{"formula": "NH₄WCl₆", "sg": "C2/c", "xc": "r²SCAN+U+rVV10", "electron effective mass mn* (density of states) [m0]": 9.9, "NC (300 K) [cm^-3]": 7.8e+20, "ΔE to next CB (same spin) [eV]": 0.02, "hole effective mass mp* [m0]": 7.5, "hole density-of-states effective mass [m0]": 7.8, "effective density of states for holes at T = 300 K [cm^-3]": 5.4e+20}
{"formula": "Li2MnNpCl8", "sg": "P2/m", "xc": "r²SCAN+U+rVV10", "electron effective mass mn* (density of states) [m0]": 11, "NC (300 K) [cm^-3]": 9e+20, "ΔE to next CB (same spin) [eV]": 0.03, "hole effective mass mp* [m0]": 6.6, "hole density-of-states effective mass [m0]": 7.6, "effective density of states for holes at T = 300 K [cm^-3]": 5.3e+20}
{"formula": "PbSnS₃", "sg": "Pnma", "xc": "r²SCAN+rVV10", "electron effective mass mn* (density of states) [m0]": 1.6, "NC (300 K) [cm^-3]": 5.1e+19, "energy offset of the second conduction band from the first [eV]": 0.00, "hole effective mass mp* [m0]": 0.69, "hole density-of-states effective mass [m0]": 1.4, "effective density of states for holes at T = 300 K [cm^-3]": 4.1e+19}
{"formula": "C₁₁H₁₃BrN₂O₂S₂", "sg": "P-1", "xc": "r²SCAN+rVV10", "electron effective mass mn* (density of states) [m0]": 4.6, "NC (300 K) [cm^-3]": 2.5e+20, "energy offset of the second conduction band from the first [eV]": 0.03, "hole effective mass mp* [m0]": 7.3, "hole density-of-states effective mass [m0]": 9.1, "effective density of states for holes at T = 300 K [cm^-3]": 6.9e+20}
{"formula": "AlC4N2H4Br3", "sg": "C2/c", "xc": "r²SCAN+rVV10", "electron effective mass mn* (density of states) [m0]": 7.2, "NC (300 K) [cm^-3]": 4.9e+20, "energy offset of the second conduction band from the first [eV]": 0.05, "hole effective mass mp* [m0]": 5.2, "hole density-of-states effective mass [m0]": 7.9, "effective density of states for holes at T = 300 K [cm^-3]": 5.5e+20}
{"formula": "TlPb₃Br₇", "sg": "C2/m", "xc": "r²SCAN+rVV10", "electron effective mass mn* (density of states) [m0]": 1.1, "NC (300 K) [cm^-3]": 2.9e+19, "energy offset of the second conduction band from the first [eV]": 0.32, "hole effective mass mp* [m0]": 1.2, "hole density-of-states effective mass [m0]": 3.4, "effective density of states for holes at T = 300 K [cm^-3]": 1.6e+20}
{"formula": "C₁₄H₁₁NO", "sg": "P-1", "xc": "r²SCAN+rVV10", "electron effective mass mn* (density of states) [m0]": 3.6, "NC (300 K) [cm^-3]": 1.7e+20, "energy offset of the second conduction band from the first [eV]": 0.14, "hole effective mass mp* [m0]": 5.2, "hole density-of-states effective mass [m0]": 6.5, "effective density of states for holes at T = 300 K [cm^-3]": 4.1e+20}
{"formula": "Na₄BaSb₂", "sg": "R-3m", "xc": "r²SCAN+rVV10", "electron effective mass mn* (density of states) [m0]": 0.86, "NC (300 K) [cm^-3]": 2e+19, "energy offset of the second conduction band from the first [eV]": 0.45, "hole effective mass mp* [m0]": 0.71, "hole density-of-states effective mass [m0]": 2.0, "effective density of states for holes at T = 300 K [cm^-3]": 7.3e+19}